Calculated properties

* Ruddlesden-Popper phase Ba4Sn3O10, stress-free: PBEsol (remark: not checked against measurements) energy relative to 3 perovskite BaSnO3 + 1 rock-salt BaO -511.2 meV per formula unit